Calculated properties

Hf3MnN (Cmcm)
functional: r²SCAN
crystallographic density Dx: 12.25 g/cm³
formation energy ΔEcp relative to the most competing phases: 35 meV/atom
cohesive energy (E_coh): 6.32 eV atom⁻¹
electronic DOS g(EF): 0.66 per eV per atom

V3WAl2C2 (P6_3/mmc)
functional: r²SCAN
crystallographic density Dx: 7.06 g/cm³
formation energy ΔEcp relative to the most competing phases: 33 meV/atom
cohesive energy (E_coh): 6.02 eV atom⁻¹
electronic DOS g(EF): 0.45 per eV per atom

ZnGaON (Pmc2_1)
functional: r²SCAN
crystallographic density Dx: 5.86 g/cm³
formation energy ΔEcp relative to the most competing phases: 76 meV/atom
cohesive energy (E_coh): 4.06 eV atom⁻¹

double perovskite Ba2CaMoO6, NM calculation
functional: r²SCAN
crystallographic density Dx: 5.70 g/cm³
cohesive energy (E_coh): 5.83 eV atom⁻¹

Ta2GaH (P6_3/mmc), NM calculation
functional: r²SCAN
crystallographic density Dx: 13.44 g/cm³
cohesive energy (E_coh): 5.40 eV atom⁻¹
electronic DOS g(EF): 0.34 per eV per atom

α-BaAlF5
functional: r²SCAN
crystallographic density Dx: 4.59 g/cm³
formation energy ΔEcp relative to the most competing phases: -6 meV/atom
cohesive energy (E_coh): 5.50 eV atom⁻¹
experimental value: density 4.53 g/cm³ (α, orthorhombic, powder)

LiRhSi (P4/nmm)
functional: r²SCAN
crystallographic density Dx: 4.74 g/cm³
formation energy ΔEcp relative to the most competing phases: 60 meV/atom
cohesive energy (E_coh): 4.59 eV atom⁻¹
electronic DOS g(EF): 0.19 per eV per atom

CsK(ClO4)2 (R-3m)
functional: r²SCAN
crystallographic density Dx: 2.99 g/cm³
formation energy ΔEcp relative to the most competing phases: 41 meV/atom
cohesive energy (E_coh): 2.93 eV atom⁻¹

Mg3N2 (Ia-3), no spin
functional: r²SCAN+rVV10
crystallographic density Dx: 2.75 g/cm³
cohesive energy (E_coh): 3.97 eV atom⁻¹
experimental value: Mg3N2 (Ia-3): density 2.71 g/cm³ (specific gravity), cohesive energy 442.96 kcal/mol (enthalpy of atomisation at 298.15 K)

RhPd3 (I4/mmm)
functional: r²SCAN
crystallographic density Dx: 11.87 g/cm³
formation energy ΔEcp relative to the most competing phases: 58 meV/atom
cohesive energy (E_coh): 4.38 eV atom⁻¹
electronic DOS g(EF): 0.87 per eV per atom

Sr23CuHf4O32 (Cm)
functional: r²SCAN0
crystallographic density Dx: 5.34 g/cm³
formation energy ΔEcp relative to the most competing phases: 55 meV/atom

ZrNiSi2 (Cmcm)
functional: PBEsol
crystallographic density Dx: 5.96 g/cm³
formation energy ΔEcp relative to the most competing phases: 24 meV/atom
electronic DOS g(EF): 0.22 per eV per atom